Compound; Space group; Theory; D(E) averaged from about 0.4 eV below to about 0.4 eV above EF [states/eV per atom]; Spin polarisation in the vicinity of the Fermi level [%]; Largest atomic spin magnetic moment [Bohr magnetons]
RuFeSr2O6; No. 225; DFT-PBEsol; 0.477; 30.70; 2.884